- P-3m1 CaMg2As2(0001) on Fm-3m Li2O(111): r2SCAN+rVV10 with HSE06 band edges valence band offset ΔEv (positive if lower in Li2O) 3.13 eV, conduction band offset ΔEc (positive if lower in Li2O) -1.70 eV